First-principles data

* gas-phase dissociative ionization e⁻ + iPrCpH → C7H9 (SMILES C[CH]C1=CC=CC1) + CH3⁺ + 2 e⁻, parent molecule: 1-isopropylcyclopentadiene: CCSD(T)//ωB97X-D3(BJ) thermochemical threshold at 0 K 12.73 eV
* appearance of H⁺ from gaseous SnH<sub>3</sub>(SH) under electron impact (co-products: SnH<sub>2</sub>(SH) + 2 e⁻): CCSD(T)//ωB97X-D3(BJ) (remark: not checked against measurements) thermochemical threshold at 0 K 16.72 eV